Within DFT-PBEsol, the A step (close-packed, with a square microfacet) on the (111) surface of copper in No. 225 (unreconstructed, one layer high, from the vicinal (112) surface with terraces 5.8 Å wide, for the Cu atom with 7 neighbours within 3.03 Å) is found to have an outward displacement from the bulk site (normal to the vicinal surface) of -0.13 Å, a mean change in its bond lengths from the bulk of -1.9 % and a centre of its occupied d states (relative to the Fermi level) of -2.41 eV.
Within r²SCAN+rVV10, free-standing InSe monolayer with Zn at the In site (remark: such values missed their lab check) is found to have a transition level above valence band (+1/0) of 0.26 eV, a transition level below conduction band (+1/0) of 1.81 eV, a transition level relative to the vacuum level (+1/0) of -6.01 eV, a transition level above valence band (0/-1) of 0.89 eV, a transition level below conduction band (0/-1) of 1.18 eV and a transition level relative to the vacuum level (0/-1) of -5.38 eV.
Within rev-vdW-DF2, an adlayer of PF3 on the Si-terminated (111) surface of CoSi2 (1.12 nm² cell) is found to have a work function (3.6 per nm²) of 5.26 eV, a mean Bader charge per adsorbate (3.6 per nm²) of -0.10 e, a work function (4.5 per nm²) of 5.23 eV and a mean Bader charge per adsorbate (4.5 per nm²) of -0.09 e.
A recoiling N atom in Si3N4 (β-Si3N4 structure, off the threefold axes, bonded to 3 Si, 182-atom cell at 0 K, kicked about 3° off [-1010], 55° from pointing at a bonded neighbour, on a line that passes 0.5 Å from the N atom 4.1 Å ahead, one trajectory after a recoil of 17.2 eV) was studied in DFT-r2SCAN (remark: not checked against measurements), where its energy stored in the relaxed damage equals 10.36 eV.
Within transition-state theory on r²SCAN+rVV10, the etch step (*O)4Si + HF(g) + HF(g) → (*O)3SiF + *OH + HF(g) (HF breaking the Si-O back bond, with a second HF as the proton's relay) on bare α-quartz SiO2(0001), closed by siloxane bridges (1.44 nm² cell) (remark: this method missed its lab check on barriers; a higher saddle may lie on the way; a lower path may exist) is found to have a log10 of the rate constant of crossing the barrier in s⁻¹ (from the adsorbed state, 25 °C) of -38.0, a log10 of the rate constant of crossing the barrier in s⁻¹ (from the adsorbed state, 250 °C) of -17.3 and a log10 of the rate constant of crossing the barrier in s⁻¹ (from the adsorbed state, 600 °C) of -6.3.
single Zn atom on freestanding h-BN monolayer with a 21.8° tilt grain boundary of pentagon-heptagon (5-7) pairs containing N-N bonds (where it lands from above, in a periodic sheet of 96 atoms) was studied in HSE06+rVV10 on r²SCAN+rVV10 geometries (remark: the cell has a second, opposite boundary), where its highest filled level relative to the vacuum (on the atom's side) equals -6.01 eV and its lowest empty level relative to the vacuum (on the atom's side) equals -1.84 eV.
Within r²SCAN+rVV10, the etch step (*Si)(*SiH)SiF2 + HCl(g) → (*Si)SiClF2 + *SiH2 (HCl breaking the Si-Si chain bond; once the site has reacted with 1 HF) on H-terminated Si(110) (one H per surface Si atom) (1.25 nm² cell) is found to have a change in the cell's outward dipole (at the transition state, from the surface before the step) of -0.32 e Å, a Hirshfeld charge of the reacting Cl atom (at the transition state) of -0.17 e, a Hirshfeld charge of the reacting H atom (at the transition state) of -0.01 e and a change in the cell's outward dipole (with the products adsorbed, from the surface before the step) of -0.16 e Å.
Within DLPNO-CCSD(T)/CBS//B3LYP-D4 plus ωB97M-V/SMD solvation, Si-Si scission by H2O(l) (Si model cluster: Si(OH)3-SiH2OH) (3 further explicit waters, in pure water, associative path) (remark: this method missed its lab check; in ωB97M-V/SMD it lies below a neighboring minimum, so is no barrier from that side) is found to have a Gibbs energy of the first transition state relative to the separated reactants (Si-O forms and 2 H transfers, 25 °C) of 97.0 kJ/mol and a Gibbs energy of the second transition state relative to the separated reactants (H transfer, 25 °C) of 94.4 kJ/mol.
Within rev-vdW-DF2, the surface reaction SiF2CH3_ads → SiFCH3_ads + F_ads on single-crystal Mo(110) is found to have a Si-F distance in the transition state (breaking bond) of 2.35 Å, a magnitude of the transition state's imaginary frequency (rigid slab) of 117 cm-1, a net Bader charge on the adsorbate in the transition state of -0.80 e and a zero-point correction to the forward barrier of -0.04 eV.
gaseous [WMe5]2 was studied in r²SCAN-D4//PBE0-D3(BJ), where its energy of the triplet relative to the singlet equals 18.7 kJ/mol.
Within transition-state theory with Eckart tunneling on ωB97M-V//ωB97X-D3(BJ), the gas-phase reaction NbI5 + N2H4 → Nb(NH2NH)I4 + HI (remark: this method missed its lab check on rates; overstated, as the saddle lies below the reactants) is found to have a log10 of the rate constant in cm³ molecule⁻¹ s⁻¹ (100 °C, high-pressure limit) of -9.5, a log10 of the rate constant in cm³ molecule⁻¹ s⁻¹ (200 °C, high-pressure limit) of -10.4, a log10 of the rate constant in cm³ molecule⁻¹ s⁻¹ (300 °C, high-pressure limit) of -11.3 and a log10 of the rate constant in cm³ molecule⁻¹ s⁻¹ (400 °C, high-pressure limit) of -11.9.
Within DFT-r2SCAN, slip by 1/6[11-2] on (111) in zinc monoselenide in No. 216 (in the glide set, with 10×10²⁰ free holes per cm³) is found to have a slip vector length of 2.313 Å.
Within RPBE ΔSCF on r²SCAN+rVV10 geometries, a Mo atom (bonded to 4 N, and to 3 Ru of the surface) of intact adsorbed Mo(NMe2)4 on Ru(0001) (clean surface) (coverage 0.99 per nm²) (remark: not checked against measurements; less sure for a transition metal in a compound) is found to have a core-level Mo 3d5/2 binding-energy shift (relative to Mo bonded to 4 N in gaseous Mo(NMe2)4, after adding the adsorbate-free surface's work function) of 0.26 eV.
Within r²SCAN-D4//ωB97X-D3(BJ), the splitting of a free IrI2 molecule into neutral IrI and I fragments (remark: not checked against measurements; includes a large, rough spin-orbit shift) is found to have a bond dissociation energy at 0 K of 3.04 eV.
the reaction HI* + O* → OH* + I* on Al/Ni-terminated NiAl(110) was studied in optB88-vdW//rev-vdW-DF2 (remark: the same calculation in rev-vdW-DF2 missed its lab check; no saddle, as the path falls straight to the products; the top lies below the separated reactants or products), where its energy of the proposed path's top above the separately adsorbed reactants equals -0.02 eV.
Within DFT-r2SCAN, an O atom (bonded to 2 In and 2 Ga; 3.32 Å from the defect) at interstitial H (charge +1; as a hydroxyl; nearest metals Ga at 2.4 Å, In at 2.7 Å, In at 2.8 Å, Ga at 3.1 Å and Ga at 3.3 Å) in a-In-Ga-O (cation ratio In:Ga = 1:1) (remark: such values missed their lab check; a learned potential made the glass) is found to have a quadrupole coupling C_Q of ¹⁷O of -3.30 MHz and a field-gradient asymmetry η of 0.36.